DFT results

tetragonal ordered W0.5Mo0.5S3 in P4/mmm, #123, at p = 4 GPa by vdW-DF-C09 (remark: doubtful) → DOS within ~0.2 eV of EF 0.625 states/eV per atom
tetragonal titanium dioxide in P42/nmc, #137 by GW (G0W0@LDA) → calculated VBM–CBM gap 3.84 eV [measured: TiO2 (anatase, I41/amd): band gap = 3.2 eV]